Simulation summary

Within r2SCAN+rVV10, rhombohedral La2NiMnO6 in R-3 is found to have a formation energy per atom of -2.9 eV per atom.
CuReO4 (copper rhenium oxide) in C2 was studied in r2SCAN, where its formation energy per atom equals -1.4 eV per atom.
Within HSE06, KAlH4 in I41/a is found to have a formation energy per atom of -0.2 eV per atom. As measured, KAlH4 (Pnma) has a formation enthalpy of -183.7 kJ/mol (single crystal, 298 K).
Within PBE, CuTe2Cl in P21/c is found to have a formation energy per atom of -0.3 eV per atom.
Ga3Te4I2Br9 in P1 was studied in r2SCAN+rVV10, where its formation energy per atom equals -0.6 eV per atom.
Within r2SCAN, V4C2N in P2_1/m is found to have a formation energy per atom of -0.8 eV per atom.
Within r2SCAN, U2ReC2 (uranium rhenium carbide) in I4/mmm is found to have a formation energy per atom of -0.2 eV per atom.
Within rev-vdW-DF2, β-Ga2Se3 in Cc is found to have a formation energy per atom of -0.6 eV per atom. Experiment gives Ga2Se3 (phase not stated) a formation enthalpy of -406 kJ/mol.
Nb5P3N in P63/mcm was studied in r2SCAN, where its formation energy per atom equals -0.9 eV per atom.
ThAgGeSb in P4/nmm was studied in r2SCAN, where its formation energy per atom equals -0.6 eV per atom.
Within HSE06+D3, SO3I2Cl in C2/m is found to have a formation energy per atom of -0.6 eV per atom.
Within r2SCAN+U+rVV10, WTc3N4Cl8 in C2 is found to have a formation energy per atom of -0.6 eV per atom.
Within r2SCAN+rVV10, ZnCN2 in I-4m2 is found to have a formation energy per atom of -0.2 eV per atom.
Within r2SCAN, the Co-Ni-Al compound Co2NiAl in P4/mmm is found to have a formation energy per atom of -0.2 eV per atom.
YBi2Cu2O4Se2 in I4/mmm was studied in r2SCAN+rVV10, where its formation energy per atom equals -1.6 eV per atom.
Tl3PS4 in P-42_1c was studied in r2SCAN+rVV10, where its formation energy per atom equals -0.5 eV per atom.